Computed values

crystal, symmetry, case, method, remark, result
Ti2CSi, P63/mmc, +1% biaxial strain in the (0001) plane, HSE06 hybrid DFT, -, "density of states within about 0.2 eV of the Fermi level 0.283 states/eV per atom; energy relative to the unstrained cell 3.022 meV/atom; mean in-plane stress, positive in tension 3.664 GPa"
TiNiB, Cmcm, -, r2SCAN meta-GGA, -, "density of states within about 0.2 eV of the Fermi level 0.563 states/eV per atom; Drude plasma energy (mean over directions) 4.335 eV; resistivity times mean free path, ρλ (mean over directions) 10.47 10⁻¹⁶ Ω m²"
HfRh6Ga, P4/mmm, -, rev-vdW-DF2, -, density of states within about 0.2 eV of the Fermi level 0.847 states/eV per atom
La2NiZn, Amm2, at 4.5 GPa, OFR2, -, density of states within about 0.2 eV of the Fermi level 1.017 states/eV per atom; mean Fermi velocity 2.526 10⁵ m/s
SrPdSb, P-6m2, -, DFT-LDA, -, density of states within about 0.2 eV of the Fermi level 0.504 states/eV per atom; mean Fermi velocity 5.885 10⁵ m/s; shear modulus (Hill average) 24.78 GPa; Young's modulus (Hill average) 65.61 GPa; elastic constant C11 135.0 GPa; elastic constant C12 84.82 GPa
Ti4O, Pm-3m, on the lattice of Zr4O, DFT (PBEsol), -, density of states within about 0.2 eV of the Fermi level 1.074 states/eV per atom
V4SiSnC2, P-6m2, on the lattice of V4GaSnC2, r²SCAN+SOC, -, density of states within about 0.2 eV of the Fermi level 0.705 states/eV per atom
Sb2AlAs3, P-3m1, -, r2SCAN meta-GGA, -, "density of states within about 0.2 eV of the Fermi level 0.352 states/eV per atom; Drude plasma energy (mean over directions) 6.134 eV; Drude plasma energy (in the basal plane) 6.015 eV; Drude plasma energy (along c) 6.364 eV; resistivity times mean free path, ρλ (mean over directions) 12.50 10⁻¹⁶ Ω m²; resistivity times mean free path, ρλ (in the basal plane) 13.04 10⁻¹⁶ Ω m²"
TaWSi2As2, P4mm, -, WC, -, density of states within about 0.2 eV of the Fermi level 0.302 states/eV per atom
BaMg2AgSi, I4mm, -, WC, -, density of states within about 0.2 eV of the Fermi level 0.428 states/eV per atom
HfCo2Ga, Fm-3m, "-3% uniaxial strain along [111], other dimensions held", LDA (VWN), -, density of states within about 0.2 eV of the Fermi level 0.688 states/eV per atom; mean Fermi velocity 2.811 10⁵ m/s; spin polarisation near the Fermi level 20.35 %; largest spin moment on one atom 0.404 μB
Ca2LaO3, P-3m1, -, SCAN+rVV10, -, density of states within about 0.2 eV of the Fermi level 0.205 states/eV per atom
La2NiCuC, P4/mmm, -, DFT-LDA, -, density of states within about 0.2 eV of the Fermi level 0.800 states/eV per atom
LaNiGa, P4/nmm, -, DFT (PBEsol), -, density of states within about 0.2 eV of the Fermi level 0.654 states/eV per atom; elastic constant C11 133.8 GPa; elastic constant C12 18.33 GPa; elastic constant C13 76.23 GPa; elastic constant C33 76.37 GPa; elastic constant C44 2.24 GPa
Hg4Se3Te, R-3m, -, r²SCAN+rVV10, doubtful, density of states within about 0.2 eV of the Fermi level 0.433 states/eV per atom
Hf2InN, R-3m, -, HSE03, -, density of states within about 0.2 eV of the Fermi level 0.342 states/eV per atom; mean Fermi velocity 5.083 10⁵ m/s